DFT results

Task: estimate the GGA-PBE result for the (110) surface plane of L10 NiFe (5.3 Å film).
Answer: electronic DOS in a window of about ±0.2 eV centered on the Fermi energy 1.059 states/eV per atom and highest spin magnetic moment among all atomic sites 2.975 Bohr magnetons

Q: What does rev-vdW-DF2 give for a 2D sheet of Ti2CTe2 [#139] (2 layers)?
A: The electronic DOS in a window of about ±0.2 eV centered on the Fermi energy is 0.820 states/eV per atom.

Task: estimate the RPBE result for MoSiC2 [#160].
Answer: electronic DOS in a window of about ±0.2 eV centered on the Fermi energy 0.398 states/eV per atom and mean Fermi velocity ⟨vF⟩ 3.013 10⁵ m/s

Task: estimate the GGA-PBEsol result for the (10-10) surface plane of MgAl [#166] (6.1 Å film) (remark: doubtful).
Answer: electronic DOS in a window of about ±0.2 eV centered on the Fermi energy 0.554 states/eV per atom